Simulation summary

[SevenNet-l3i5 (machine-learned potential)] triclinic TiAgF₆ (P1̄): formation energy from the elements = -2.57 eV per atom
[r2SCAN meta-GGA] rhombohedral K₂CaPbBr₆ (R3) (remark: doubtful): electron effective mass = 0.85 m_0
[r2SCAN meta-GGA] hexagonal HfAgZn (P6̄m2): a-axis lattice constant = 4.557 Å, c lattice constant = 2.904 Å, ρ = 11.19 g/cm3, mean nearest-neighbour distance = 2.722 Å
[HSE06 hybrid DFT] trigonal Sn₂CdS₂Se (P3m1), using the Pb₂CdS₂Se cell parameters: theoretical bandgap = 0.76 eV
[DFT (PBEsol)] tetragonal CaGaAlS₄ (P4/nbm): incompressibility = 43 GPa
[r2SCAN meta-GGA] tetragonal NbVF₆ (I4/mmm): maximum site-projected spin moment = 2.251 μB
[DFT (PBEsol)] triclinic Cu₂InAlSeS₃ (P1) (remark: doubtful): static ε_r = 11.4
[r2SCAN meta-GGA] hexagonal Mg₂IrAl₃ (P6₃/mmc): basal-plane resistivity due to electron-phonon scattering at 300 K = 32.65 μΩ-cm, 300 K lattice-scattering resistivity along c = 17.46 μΩ-cm, electron-phonon coupling strength λ = 0.511, electron mean free path at 300 K = 6.425 nm
[PET-MAD-S 1.6 (machine-learned potential)] MgCd3SeTe3 (P3m1): C44 = 8.84 GPa, Hill-averaged Poisson ratio = 0.370, longitudinal sound velocity v_l (polycrystalline) = 3.218 km s⁻¹, polycrystalline transverse sound velocity = 1.460 km s⁻¹, Debye temperature Θ_D from the average sound velocity = 152.5 K
[DFT (PBEsol)] cubic Y₂Sc₆N (Fm3̄m): ρ = 3.754 g/cm3, mean nearest-neighbour distance = 2.454 Å, a-axis lattice constant = 9.347 Å, avg. NN distance at the N site (6 neighbors) = 2.210 Å
[HSE06+D3(BJ)] Pt3Se4Te2 (C2/m): theoretical bandgap = 0.00 eV
[HSE06 hybrid DFT] rhombohedral ScInN₂ (R3̄m), +2.4% (0001) biaxial strain, out-of-plane dimension fixed: theoretical lowest direct bandgap = 3.111 eV